Calculated properties

Crystal & Symmetry & System & Method & Substitution energy [eV] \\
\hline
In$_2$Ga$_2$S$_3$Se & No. 6 & cadmium at the indium position (next to 1 Ga, 2 S and 1 Se), 1 in every 8 substituted & SevenNet-0 (machine-learned potential) & 0.43 \\
RuB2-type osmium diboride & - & iron at the osmium position, 1 in every 8 substituted & DFT-PBEsol & -0.28 \\